Compound & Space group & Method & Result \\
\hline
InGaBi intermetallic & I4mm, No. 107 & r2SCAN+rVV10 & DOS at EF 0.48 per eV per atom \\
PdZnInGa intermetallic & Cm, No. 8 & r²SCAN & (ρλ)_max (worst transport axis) 13.3 ×10⁻¹⁶ Ω m² \\
Ba3Ga4Al4 intermetallic & Immm, No. 71 & r²SCAN & shear modulus G 32.8 GPa; Young modulus 79.5 GPa; Poisson's ratio (μ) 0.21; mass per unit volume 4.58 g/cm³; bulk modulus B 44.9 GPa; Ranganathan–Ostoja-Starzewski anisotropy index 0.36 \\
zinc nickel palladium oxide ZnNiPdO4 & Imma, No. 74 & r2SCAN+U & net magnetization 0.0 μ_B/atom \\
Mo2NiPt & Pmm2 & r²SCAN & average volume per atom 14 Å³ per atom \\
YPd2CuAl4 intermetallic & R-3m, No. 166 & r²SCAN & ε1 at 633 nm -4.4; imaginary part of the relative permittivity at 633 nm 13 \\
ScAu5 & Cmmm & r²SCAN & avg. Bader vol. (Sc) 10.1 Å³; avg. Bader vol. (Au) 19.4 Å³ \\
MgPd6In3 & P21/m & r²SCAN & plasma frequency ωp 5.11 eV; root-mean-square Fermi velocity 7.05 ×10⁵ m/s; ρ0 × λ 14.3 ×10⁻¹⁶ Ω m²; lowest plasma frequency ωp 4.10 eV; largest intraband plasma frequency 6.16 eV; product of bulk resistivity and mean free path (ρ0λ) along the optimal axis 10.1 ×10⁻¹⁶ Ω m² \\